Computed values

PBEsol run on TiMo7 [C2/m, No. 12] finished: density of states within about 0.2 eV of the Fermi energy = 0.494 states/eV per atom
BLYP run on Fe3CoB4 [Pm], +2% uniaxial strain along [001] finished: density of states within about 0.2 eV of the Fermi energy = 0.663 states/eV per atom, DOS spin polarization near EF = -66.39 %, maximum atom-resolved spin moment = 1.358 Bohr magnetons